2H-Ge, N on a lattice site, biaxial ε$_∥$ = -2% on (0001), 25% N | r²SCAN (remark: doubtful) | total spin magnetic moment of the cell 0.133 μ_B | largest local spin magnetic moment μ$_{spin}$ 0.049 μ_B